At the MS1 level, YLaPdCu (F-43m) (on the lattice of YScPdCu) shows a computed band gap of 0.00 eV.
At the PBEsol level, Nb5Ru (#123) shows a density of states within about 0.2 eV of the Fermi level of 0.780 states/eV per atom, a shear modulus (Hill average) of 56.77 GPa, a Young's modulus (Hill average) of 156.1 GPa, an elastic constant C11 of 299.4 GPa, an elastic constant C12 of 186.5 GPa and an elastic constant C13 of 142.7 GPa.
According to r2SCAN+D3(BJ)-ATM, MgCu2SiSe4 (Pmn21) (+1.2% uniaxial strain along [010]) has an energy relative to the unstrained cell of 0.659 meV/atom and a uniaxial stress, positive in tension of 0.815 GPa.
At the rVV10 level, NS2O (P-1) (at 4 GPa) shows a volume of 15.4 Å³ per atom.